## GaAlVF6 (space group P312), at 300 K
r2SCAN+U results
lattice thermal conductivity: 1.4 W/(m K)
isotopically pure lattice thermal conductivity: 1.4 W/(m K)
lattice thermal conductivity in 100 nm grains: 1.4 W/(m K)
lattice thermal diffusivity: 0.62 mm²/s
isochoric heat capacity: 2.32 MJ/(m³ K)
heat capacity weighted anharmonic linewidth percent of frequency: 4.1